DFT results

| crystal | space group | system | functional | remark | result |
|---|---|---|---|---|---|
| HCOOH on the hydroxylated (-111) facet of monoclinic-phase ZrO₂ bearing 4.5 bridging OH nm⁻² | - | coverage 0.75 per nm², reacted: split into CHO2 (on Zr) and H (on O), 1 O-H bond opened | RPBE-D3//r2SCAN+rVV10 | not checked against measurements; other products may be lower | reactive adsorption energy from the gas (negative if exothermic) -1.83 eV |
| InGaZnO₄ in a low-density amorphous state at 5.24 g/cm³ | - | O atom (neighbours Ga at 2.01 Å (which has 5 O), Zn at 2.07 Å (5 O), In at 2.16 Å (4 O), In at 2.35 Å (6 O); 2.1 Å from the defect) at an O vacancy (charge +1; the missing O was bonded to 2 In and 1 Ga; nearest metals In at 1.9 Å, In at 2.0 Å, Ga at 2.1 Å, Ga at 2.9 Å and In at 3.5 Å) | HSE06 on r2SCAN geometries | not checked against measurements; a learned potential made the glass; this form is never the stable one in HSE06 | isotropic ¹⁷O hyperfine coupling -90.0 MHz; principal ¹⁷O hyperfine value (smallest in size) -73.0 MHz; principal ¹⁷O hyperfine value (middle in size) -73.0 MHz; principal ¹⁷O hyperfine value (largest in size) -123 MHz |
| electron-attachment-induced fragmentation of vapor-phase IrOF into IrF⁻ and neutral O | - | - | r2SCAN-D4//ωB97X-D3(BJ) | not checked against measurements | thermochemical threshold energy at 0 K 4.26 eV |
| Hf(NH)Br2 adsorbed on Hf/N-terminated HfN(100) | - | - | rev-vdW-DF2 | - | N-H bond length within the adsorbate 1.02 Å |
| elementary step CHCCHCH(C)O* + * → CHCCH* + CCHO* on Mo(111) | - | - | rev-vdW-DF2 | - | C-C distance in the transition state (breaking bond) 1.91 Å; magnitude of the transition state's imaginary frequency (rigid slab) 324 cm-1; net Bader charge on the adsorbate in the transition state -2.99 e; zero-point correction to the forward barrier -0.11 eV |
| 3C-SiC | F-43m | Fe on C's site, charge +1, 1 unpaired electron, Fe relaxed off the site, like an interstitial beside a vacancy, no free-carrier scattering, 1e20 defects/cm³, 300 K, relaxation-time approximation | HSE06 (partly with r2SCAN force constants) + T-matrix and Boltzmann transport | the same calculation in r2SCAN missed its lab check on dopants that give free carriers; the defect's scattering is probably a little low; leaves out scattering by the defect's spin or reorientation; may not be converged in the phonon mesh; from a small supercell, whose images affect the defect strongly | phonon frequency (below which 50% of the heat is carried) 1.9 THz; phonon mean free path (below which 50% of the heat is carried) 3600 nm |
| In-Ga-Zn oxide (amorphous, 3:1:1 metal atomic ratio) | - | Ga atom (bonded to 4 O; 3.83 Å from the defect) at an O vacancy (charge +2; the missing O was bonded to 3 In; nearest metals In at 2.6 Å, In at 2.6 Å, In at 2.7 Å, In at 3.1 Å and In at 3.5 Å) | r2SCAN meta-GGA | not checked against measurements; a learned potential made the glass; without the cell's charged background, about 0.2 eV higher per unit of positive charge; with the core hole its sign may differ | initial-state Ga 1s binding-energy shift (relative to its element's mean in the defect-free film) 0.17 eV; initial-state Ga 1s binding-energy shift (relative to the same atom without the defect) 0.16 eV |
| loss of one H atom from adsorbed RuHCl₃ to the surface, forming RuCl₃* and H*, on Al-terminated RuAl(100) | - | - | optB88-vdW//rev-vdW-DF2 | the same calculation in rev-vdW-DF2 missed its lab check | activation barrier from the adsorbed reactant 1.31 eV |